Computed values

PBE0-D3(BJ)/SMD//B3LYP-D4 run on aqueous-phase reaction between HCl and Ga(OH)₂(PH₂)(H₂O) forming PH₃ and GaCl(OH)₂(H₂O), un-ionized molecules at 1 M in pure water, without explicit solvation (remark: checked against only a few measurements) finished: G(products) − G(reactants) at 25 °C = -77.4 kJ mol⁻¹
r²SCAN-D4/SMD//B3LYP-D4 run on aqueous-phase reaction between H₂O₂ and SiH₂(OH)(AsH₂) forming H₂O and SiH₂(OH)(OAsH₂), un-ionized molecules at 1 M in pure water, without explicit solvation (remark: checked against only a few measurements) finished: G(products) − G(reactants) at 25 °C = -374.9 kJ mol⁻¹